Simulation summary

1. Ag (001)/Mg2SiO4 (100) (olivine structure) interface: r2SCAN+rVV10 (remark: this method failed a lab check: a work of adhesion's change between two substrates) ideal work of separation 0.85 J m⁻², adhesion energy Wad (capped at twice the metal's surface energy) 0.85 J m⁻², contact angle 110 deg
2. hexagonal Ru (10-10)/rhombohedral CuFeO2 (11-20) interface: r2SCAN+rVV10 (remark: this method failed a lab check: work of separation) ideal work of separation 2.52 J m⁻²
3. Co (0001)/LaPO4 (001) (monazite structure) interface: r2SCAN+rVV10 (remark: this method failed a lab check: a work of adhesion's change between two substrates) ideal work of separation 0.88 J m⁻², adhesion energy Wad (capped at twice the metal's surface energy) 0.88 J m⁻², contact angle 131 deg
4. 4H SiC (11-20)/olivine-type BeAl2O4 (101) interface: r2SCAN+rVV10 ideal work of separation 2.01 J m⁻², shortest interfacial contact distance 1.68 Å, dipole-induced potential shift at the interface 0.32 eV
5. F-43m TmNiSb(110) on I4/mmm La2O2Te(103): r2SCAN+rVV10 ideal work of separation 1.01 J m⁻², shortest interfacial contact distance 2.16 Å, dipole-induced potential shift at the interface 0.75 eV
6. Fm-3m Cs2SnCl6(110) on F-43m CdS(110): r2SCAN+rVV10 ideal work of separation 0.15 J m⁻², shortest interfacial contact distance 2.92 Å, dipole-induced potential shift at the interface -0.26 eV
7. tetragonal ZnSnP2 (101)/tetragonal CuGaSe2 (101) interface, lattice match 2: r2SCAN+rVV10 work of separation W_sep 1.14 J m⁻², shortest interfacial contact distance 2.17 Å, dipole-induced energy shift at the interface -0.11 eV
8. β-W (111)/InSe (0001) (P-6m2) interface: r2SCAN+rVV10 (remark: this method failed a lab check: work of separation) ideal work of separation 2.03 J m⁻²
9. hexagonal MoSe2 (0001)/monoclinic Al2O3 (100) interface: r2SCAN+rVV10 ideal work of separation 0.40 J m⁻², shortest interfacial contact distance 3.20 Å, dipole-induced potential shift at the interface -0.11 eV
10. orthorhombic PtSi (101)/rhombohedral Pt2Te3 (0001) interface: r2SCAN+rVV10 ideal work of separation 1.09 J m⁻², shortest interfacial contact distance 2.66 Å, contact potential difference 0.41 eV
11. hexagonal CaP (10-10)/orthorhombic OsP2 (001) interface: r2SCAN+rVV10 ideal work of separation 2.15 J m⁻², shortest interfacial contact distance 2.25 Å, dipole-induced potential shift at the interface -2.25 eV
12. P63/mcm Ti5Si3(10-11) on Pbam Bi2Al4O9(001): r2SCAN+rVV10 (remark: this method failed a lab check: work of separation) ideal work of separation 3.23 J m⁻²
13. Cu (111)/Al2O3 (11−20) (corundum structure) interface: r2SCAN+rVV10 (remark: this method failed a lab check: a work of adhesion's change between two substrates) ideal work of separation 1.09 J m⁻², adhesion energy Wad (capped at twice the metal's surface energy) 1.09 J m⁻², contact angle 114 deg [expt.: Cu on Al2O3: work of adhesion = 0.49 J/m² (liquid metal, sessile drop)]
14. cubic TiIr3 (111)/cubic ScB12 (111) interface: r2SCAN+rVV10 ideal work of separation 6.07 J m⁻², shortest interfacial contact distance 2.18 Å, contact potential difference 0.05 eV
15. cubic HfN (100)/tetragonal ScVO4 (110) interface: r2SCAN+rVV10 (remark: this method failed a lab check: work of separation) ideal work of separation 2.40 J m⁻²
16. hexagonal Sm (0001)/cubic CoAl (110) interface: r2SCAN+rVV10 ideal work of separation 3.18 J m⁻², shortest interfacial contact distance 2.67 Å, contact potential difference -1.61 eV
17. L12 ThRh3 (110)/monoclinic HgCdO2 (11-1) interface: r2SCAN+rVV10 (remark: this method failed a lab check: work of separation) ideal work of separation 2.82 J m⁻²
18. cubic BaO (100)/rhombohedral YOF (0001) interface: r2SCAN+rVV10 ideal work of separation 0.32 J m⁻², shortest interfacial contact distance 2.91 Å, dipole-induced potential shift at the interface -0.10 eV
19. Ir (111)/Ti2N (110) (anti-rutile structure) interface: r2SCAN+rVV10 (remark: this method failed its lab check) ideal work of separation 4.55 J m⁻², adhesion energy Wad (capped at twice the metal's surface energy) 4.55 J m⁻²
20. hexagonal NbSe2 (0001)/B2 TbMg (111) interface: r2SCAN+rVV10 ideal work of separation 2.39 J m⁻², shortest interfacial contact distance 2.62 Å, contact potential difference 2.27 eV
21. cubic LaAlO3 (110)/cubic GaN (110) interface: r2SCAN+rVV10 ideal work of separation 2.32 J m⁻², shortest interfacial contact distance 1.86 Å, dipole-induced potential shift at the interface -0.94 eV
22. tetragonal TiAl3 (112)/orthorhombic NiGe (001) interface: r2SCAN+rVV10 ideal work of separation 2.65 J m⁻², shortest interfacial contact distance 2.42 Å, contact potential difference -0.39 eV
23. tetragonal ZrS (001)/cubic HfRu (100) interface: r2SCAN+rVV10 ideal work of separation 2.41 J m⁻², shortest interfacial contact distance 2.32 Å, contact potential difference -0.53 eV
24. C15 LuIr2 (111)/orthorhombic InS (010) interface: r2SCAN+rVV10 (remark: this method failed a lab check: work of separation) ideal work of separation 3.08 J m⁻²